DFT results

According to r²SCAN+rVV10, bis(ethylcyclopentadienyl)ruthenium adsorbed on a full inhibitor layer of 1-octanethiol (bound by OctSH → C8H17S* + ½ H2; 5.7 per nm²) on clean Ru(0001) (lateral cell area: 1.57 nm²) has a shortest distance from the molecule's H to an inhibitor's H of 2.23 Å, a height of the precursor's Ru above the undisturbed layer's top heavy atom of 3.6 Å and a net Bader charge of the adsorbed molecule of 0.01 e.
According to transition-state theory on optB88-vdW//r²SCAN+rVV10, the reaction O-H* + Cu(dmap)2 → O-Cu(dmap)* + Hdmap (Cu(dmap)2 = bis(1-dimethylamino-2-propoxo)copper) at a full inhibitor layer of (dimethylamino)trimethylsilane (bound by SiMe3(NMe2) + H* → SiC3H9* + C2H7N; 0.7 per nm²) on SiOCH model surface of methylated a-SiO2 (2.8 Si-CH3/nm², 1.4 OH/nm²) (supercell area 1.45 nm², p_gas = 10 Pa) (remark: not checked against measurements; one patch of a glass that a learned potential made; the slab may have a lower form; with estimated vibrations) has a log10 of the net rate per site in s⁻¹, ignoring competing reactions (150 °C) of -0.7, a log10 of the net rate per site in s⁻¹, ignoring competing reactions (250 °C) of 0.2 and a log10 of the net rate per site in s⁻¹, ignoring competing reactions (350 °C) of 0.8.
At the transition-state theory on optB88-vdW//r²SCAN+rVV10 level, the reaction Mo(CO)6 → Mo(CO)5* + CO* at a full inhibitor layer of octylphosphonic acid (bound by OctPO3H2 → PC8H18O3* + ½ H2; 5.9 per nm²), less one molecule per cell, on clean Mo(110) (supercell area 1.54 nm², p_gas = 10 Pa) (remark: not checked against measurements; from a constrained structure, not a true saddle; other bonds change too; the final products' energy is unknown; the inhibitors move aside, over an unknown barrier; the reference layer relaxed to a lower form; the top may be a constrained point on the way into the layer; with estimated vibrations) shows a log10 of the net rate per site in s⁻¹, ignoring competing reactions (150 °C) of -53.4, a log10 of the net rate per site in s⁻¹, ignoring competing reactions (250 °C) of -43.9 and a log10 of the net rate per site in s⁻¹, ignoring competing reactions (350 °C) of -37.4.
At the transition-state theory on optB88-vdW//r²SCAN+rVV10 level, the reaction MoOCl(μ-O)* + H2 → MoHO(μ-O)* + HCl on Si(100)-(2×1), with one H on each dimer atom, carrying the product of Si-H* + MoO2Cl2 → Si-MoO2Cl* + HCl (with one of its O inserted into a bond of the surface) (supercell area 1.18 nm², p_gas = 10 Pa) (remark: not checked against measurements; a barrierless path may exist; a lower path may exist; a spin crossing wasn't calculated; a structure isn't fully relaxed; the precursor's own reaction is doubtful) shows a log10 of the net rate per site in s⁻¹, ignoring competing reactions (150 °C) of -14.5, a log10 of the net rate per site in s⁻¹, ignoring competing reactions (250 °C) of -10.7, a log10 of the net rate per site in s⁻¹, ignoring competing reactions (350 °C) of -8.2 and a log10 of the net rate per site in s⁻¹, ignoring competing reactions (450 °C) of -6.4.
According to transition-state theory on r²SCAN+rVV10, the reaction Ru(C5H5)(CO)2* + H2 → RuH(C5H5)(CO)2* + H* (with that H on an atom that held the fragment) on β-Si3N4(0001) with 6.0 OH and 6.0 NH per nm², carrying the product of O-H* + RuCpEt(CO)2 → O-Ru(C5H5)(CO)2* + C2H6 (supercell area 1.50 nm², p_gas = 10 Pa) (remark: not checked against measurements; the slab has a lower form) has a Arrhenius activation energy of the reaction from the adsorbed state (250 °C) of 1.45 eV, a log10 of the prefactor of the reaction from the adsorbed state in s⁻¹ (250 °C) of 11.4, a log10 of the rate constant of the reaction from the adsorbed state in s⁻¹ (250 °C) of -2.5 and a log10 of the reaction probability per collision (250 °C) of -15.5.
According to transition-state theory on HSE06-D3(BJ)//r²SCAN+rVV10, the reaction Ru(chd)(cymene·H)* + H2 → RuH(chd)* + cymene·H2 (with further changes of bonds) on amorphous WO3 with 4.1 OH per nm² (a model of tungsten's native oxide), carrying the product of O-H* + Ru(cymene)(chd) → O-Ru(chd)(cymene·H)* (supercell area 1.46 nm², p_gas = 10 Pa) (remark: not checked against measurements; a lower path may exist; one patch of a glass that a learned potential made; other bonds change too) has a log10 of the net rate per site in s⁻¹, ignoring competing reactions (150 °C) of -8.0, a log10 of the net rate per site in s⁻¹, ignoring competing reactions (250 °C) of -5.7, a log10 of the net rate per site in s⁻¹, ignoring competing reactions (350 °C) of -4.1 and a log10 of the net rate per site in s⁻¹, ignoring competing reactions (450 °C) of -2.9.
At the r²SCAN+rVV10 level, the reaction C5H7N2* + H2O → IMe + OH* at a full inhibitor layer of 1,3-dimethylimidazol-2-ylidene (bound by IMe → C5H7N2* + ½ H2; 3.4 per nm²) on clean W(110) (lateral cell area: 1.48 nm²) (remark: this method missed its lab check on layers' densities and losses) shows a reaction energy (from the separated reactants to the separated products, with the surface annealed) of 0.85 eV.
According to HSE06-D3(BJ)//r²SCAN+rVV10, the reaction Ru(EtCp)2 → C14H17Ru* + H* (by C-H scission; Ru(EtCp)2 = bis(ethylcyclopentadienyl)ruthenium) at a full inhibitor layer of 3-hexyne (bound by hexyne + H* → C6H11*; 2.7 per nm²) on amorphous MoO3 with 4.1 OH per nm² (a model of molybdenum's native oxide) (1.46 nm² cell) (remark: not checked against measurements; one patch of a glass that a learned potential made) has a reaction energy (from the separated reactants to the adsorbed products) of -0.30 eV.
At the transition-state theory on rev-vdW-DF2//r²SCAN+rVV10 level, the reaction O-[C6H11]* + HfCl4 → O-HfCl3* + [C6H11]Cl* at a full inhibitor layer of 3-hexyne (bound by hexyne + H* → C6H11*; 2.8 per nm²), less one molecule per cell, on Co native oxide surface model: wurtzite CoO(0001), 5.7 OH/nm², all bridging (supercell area 1.40 nm², p_gas = 10 Pa) (remark: not checked against measurements; an unconfirmed saddle; this method nearly closes the oxide's gap; with estimated vibrations) shows a log10 of the rate constant of the reaction from the adsorbed state in s⁻¹ (250 °C) of -13.2.
At the r²SCAN+rVV10 level, the reaction Ru(tmm)(CO)3 → Ru(tmm)(CO)2* + CO* (Ru(tmm)(CO)3 = tricarbonyl(trimethylenemethane)ruthenium) at a full inhibitor layer of 1,2-ethanedithiol (bound by ethanedithiol → C2H5S2* + ½ H2; 3.4 per nm²) on clean TiN(100) (lateral cell area: 1.78 nm²) (remark: not checked against measurements; the reference layer relaxed to a lower form) shows a reaction energy (from the separated reactants to the adsorbed products) of 0.25 eV.
At the transition-state theory on rev-vdW-DF2//r²SCAN+rVV10 level, the reaction MoO2Cl2 → MoOCl2* + O* at a full inhibitor layer of aniline (bound by aniline → C6H6N* + ½ H2; 4.3 per nm²) on clean NiAl(110) (supercell area 0.92 nm², p_gas = 10 Pa) (remark: not checked against measurements; from a constrained structure, not a true saddle; the inhibitors move aside, over an unknown barrier; the top may be a constrained point on the way into the layer; with estimated vibrations) shows a Arrhenius activation energy of the reaction from the adsorbed state (400 °C) of 1.42 eV, a log10 of the rate constant of the reaction from the adsorbed state in s⁻¹ (400 °C) of 1.5, a log10 of the reverse rate constant in s⁻¹ (400 °C) of -1.6 and a log10 of the reaction probability per collision (400 °C) of -13.4.
According to transition-state theory on ωB97M-V//r²SCAN+rVV10, the reaction N-H* + HfCl4 → N-HfCl3* + HCl at a full inhibitor layer of aniline (bound by aniline + NH2* → C6H6N* + NH3; 3.8 per nm²), less one molecule per cell, on aminated m-HfO2(001) with 3.8 bridging NH2/nm² and 3.8 bridging OH/nm² (supercell area 1.06 nm², p_gas = 10 Pa) (remark: not checked against measurements; the slab has a lower form; with estimated vibrations) has a log10 of the rate constant of the reaction from the adsorbed state in s⁻¹ (250 °C) of -0.2.